Computed values

compound & case & functional & remark & Arrhenius activation energy at 250 °C, relative to the adsorbed state [eV] & log10 of the first-order rate constant for reaction of the adsorbed species, in s⁻¹, at 250 °C & log10(k$_{rev}$/s⁻¹) at 250 °C & log10 of the reaction probability at 250 °C \\
\hline
amorphous HfO$_2$ surface with an OH density of 6.7 nm⁻² & reaction O-H* + AsH3 → O-AsH2* + H2, surface cell area 1.19 nm², p = 10 Pa & transition-state theory on HSE06-D3(BJ)//r2SCAN+rVV10 & r2SCAN+rVV10 missed its lab check on sticking probabilities; a lower path may exist; one patch of a glass that a learned potential made; with estimated vibrations & 2.36 & -11.0 & 0.0 & -20.2 \\